Computed values

CaAuLi (space group Imm2, #44) by DFT (LDA) → average DOS within approximately ±0.2 eV of the Fermi level 0.475 states/eV per atom
YNbSe4 (space group I41/a) by MACE-MPA-0+D3(BJ) (machine-learned potential) → E<sub>form</sub> -0.99 eV/atom
ζ′-Au<sub>5</sub>Sn, 10 GPa by DFT-r2SCAN (remark: without LO-TO splitting) → ω<sub>max</sub>(Γ) 159 1/cm
CdBe<sub>5</sub>S<sub>5</sub>Se (space group P3m1, #156) by PET-OMAD-S (machine-learned potential) → E<sub>form</sub> -0.91 eV/atom
CsCaCO3F (space group P-6m2) by SCAN+rVV10 → E<sub>form</sub> -2.64 eV/atom
TaWMoC3 (space group R3) by DFT-HSE06 → average DOS within approximately ±0.2 eV of the Fermi level 0.379 states/eV per atom
Ag9Li (space group P4/mmm) by DFT-r2SCAN → a 2.877 Å, c-axis lattice parameter 20.57 Å, crystallographic density D<sub>x</sub> 9.539 g/cm^3, nearest-neighbor distance averaged over all atoms 2.855 Å
K2BaCd2O4 (space group C2/m) by DFT-r2SCAN (remark: doubtful) → directionally averaged hole effective mass (harmonic mean) 2.432 m₀
MgTaCo<sub>2</sub> (space group P4/mmm, #123), under biaxial strain of +1.6% in the (001) plane by DFT-PBEsol (remark: without LO-TO splitting) → ω<sub>max</sub>(Γ) 330 1/cm
CdInGaSe<sub>2</sub>Te<sub>2</sub> (space group C2, #5) by DFT-r2SCAN → calculated E<sub>g</sub> 1.41 eV
NaAlS<sub>2</sub> (space group P-3m1, #164) by DFT (LDA) → calculated E<sub>g</sub> 2.56 eV
PdAuIn<sub>2</sub> (space group P-3m1, #164) by DFT-PBEsol → lowest zone-centre optic mode frequency (negative when imaginary) 93.65 1/cm
SrCu<sub>2</sub>Te<sub>2</sub> (space group I4/mmm, #139), -1.2% [100] uniaxial strain by DFT-HSE06 → calculated minimum direct band gap 1.113 eV, E(ε) − E(0) 0.991 meV atom⁻¹, uniaxial stress (tension positive) -1.076 GPa
Hf<sub>3</sub>PtS<sub>3</sub>Se<sub>5</sub> (space group P3m1, #156), under biaxial strain of +2% in the (0001) plane by rev-vdW-DF2 → calculated minimum direct band gap 0.904 eV
Mn (space group R-3m, #166), under biaxial strain of +1% in the (0001) plane by PET-OMAD-S (machine-learned potential) → lowest zone-centre optic mode frequency (negative when imaginary) 112.2 1/cm
Ga2Sc2AlN5 (space group R3m), at 6 GPa by DFT-HSE06 → calculated E<sub>g</sub> 1.83 eV
NaScPb<sub>2</sub>O<sub>6</sub> (space group R3, #146), under biaxial strain of +1% in the (10-10) plane by DFT-PBEsol (remark: without LO-TO splitting) → ω<sub>max</sub>(Γ) 557 1/cm
HfSnO<sub>4</sub> (space group P-42<sub>1</sub>m, #113), m/n superlattice, m = 2, n = 2 by PET-OMat-S (machine-learned potential) → average lattice thermal conductivity at 300 K 16.93 W/m·K, basal-plane (⊥ c) lattice thermal conductivity at T = 300 K 15.64 W/m·K, κ<sub>ph</sub> ∥ c at 300 K 19.51 W/m·K, orientation-averaged phonon thermal conductivity at 300 K for isotopically pure material 17.18 W/m·K
TiPtGe (space group P-6m2, #187) by MS-B86bl → volume per atom 15.2 Å3/atom
Ni2Ge (space group P63/mmc), -1% biaxial strain in the (0001) plane by DFT-HSE06 → lowest zone-centre optic mode frequency (negative when imaginary) 93.13 1/cm
MoNiAl (space group P-6m2, #187) by DFT (LDA) → calculated E<sub>g</sub> 0.00 eV
CaAl<sub>2</sub>Se<sub>4</sub> (space group I422, #97) by HSE06+BSE → index of refraction n at a wavelength of 589 nm accounting for electron-hole attraction 2.687
Y2CuZnAs2O2 (space group P-4m2) by MACE-MPA-0 (machine-learned potential) → lowest zone-centre optic mode frequency (negative when imaginary) 54.84 1/cm
HfZrZnAg (space group P4mm, #99), at the lattice parameters of HfZrAuAg by optB86b-vdW → average DOS within approximately ±0.2 eV of the Fermi level 0.399 states/eV per atom, average band velocity magnitude at E<sub>F</sub> 4.822 10⁵ m/s